First-principles data

formula & symmetry & functional & remark & net magnetic moment [μB/atom] \\
\hline
perovskite TbCrO₃ & - & GGA-PBE & 4f moments left out & 0.00 \\
Sr₂Eu₂Sb₂O & I4/mmm & r²SCAN & the magnetic order is undecided & 2.00 \\
Sc3TaC4 & Pm-3m & r²SCAN & - & 0.00 \\
TlY3Se5 & P21/m & r2SCAN+rVV10 & - & 0.00 \\
Rb3Ba2BiI4 & P63/mmc & r²SCAN & - & 0.00 \\
β-V₂N & - & GGA-PBE & - & 0.00 \\
SrRh₃B₂ & P6/mmm & r²SCAN & - & 0.00 \\
NbAs₂ & C2/m & r2SCAN+rVV10 & - & 0.00 \\
Na₂Zn₂O₃ & P2₁/c & r²SCAN & - & 0.00 \\
Zr3PdPt2Sn3 & P3m1 & GGA-PBE & - & 0.00 \\
HfZrNb₂Te₂ & P4mm & GGA-PBE & - & 0.00 \\
CoRu₄Al₅ & P4/mmm & r²SCAN & - & 0.00 \\